DFT-PBEsol predicts that BaAu2SiS3Se (P1) (P1-type order, 40% pairs of dissimilar atoms) has a cell volume per atom of 24.4 A^3/atom.

GFN1-xTB (tight binding) gives Sn3Si2 (R3m) (uniaxial strain ∥ [11-20]: +0.8%) a cell volume per atom of 28.8 A^3/atom.